Within r2SCAN meta-GGA, niocalite Ca7NbSi4O17F is found to have a field gradient Vzz (Nb) of -9.01 ×10²¹ V/m², a field gradient's asymmetry (Nb) of 0.65, a quadrupole coupling size (Nb) of 69.7 MHz, a highest NQR line (Nb) of 11.2 MHz, a field gradient Vzz (F) of -1.63 ×10²¹ V/m² and a field gradient's asymmetry (F) of 0.65.